FrOCN [Ima2, orthorhombic] / r2SCAN / hull distance 0.0 meV per atom / mass per unit volume 4.84 g/cm3 / heat of formation with spin-orbit effects included -1.043 eV/atom
C10H22N4S2 [P21/c] / r2SCAN+rVV10 / hull distance 140 meV per atom / cohesive energy 4.18 eV/atom / mass per unit volume 1.23 g/cm3